Calculated properties

* wurtzite AlN, (Ca(Al)–v(Al)) defect complex, total magnetic moment 2 μB for q = +2 and 1 μB for q = +1: HISS (remark: the same atoms are lower as another defect; this method missed its lab check) (2+/+) charge transition level above the VBM 1.24 eV, (2+/+) charge transition level below the CBM 5.38 eV
* 4H-SiC in P6₃mc, Pᵢ: HSE06 (remark: a lower state may be missing; the guest may have taken a host atom's site; an unsure finite-size correction; the host's gap may be too narrow; this method missed its lab check) (5+/3+) charge transition level above the VBM 0.48 eV, (5+/3+) charge transition level below the CBM 2.66 eV
* HfZrO₄ in Pc, (v(O)–v(O)) defect complex, O site with Hf×2, Zr×1 at ⟨d⟩ = 2.11 Å plus O site with Hf×2, Zr×2 at ⟨d⟩ = 2.19 Å, spin moment 1 μB at q = +3, 0 μB at q = +2, metastable configuration for q = +3: HSE06 (remark: one charge is never the lowest (negative U); the pair isn't bound at some charges) (3+/2+) charge transition level above the VBM 3.55 eV, (3+/2+) charge transition level below the CBM 2.07 eV